Crystal; Case; Method; Remark; Ionisation energy [eV]
NiClI; sheet; DFT-r2SCAN; doubtful; 6.19
SnS2; sheet; DFT-PBE; -; 6.82